{"formula": "an O vacancy with added NH near the interface of SiO2 on the polar faces of 4H-SiC", "case": "0.7 Å into the amorphous SiO2 from interface 2, the C face, (000-1), of 4H-SiC against SiO2", "xc": "r2SCAN", "remark": "one site in one model; this method missed its lab check", "N-H bond length, charge state 0 [Å]": 1.008, "harmonic N-H stretch wavenumber, charge state 0 [cm-1]": 3561, "N-H stretching-mode wavenumber including anharmonicity, charge state 0 [cm-1]": 3404, "harmonic ν̃(N–D) for defect charge 0 [cm-1]": 2602, "anharmonic N–D stretching-mode wavenumber (q = 0) [cm-1]": 2518}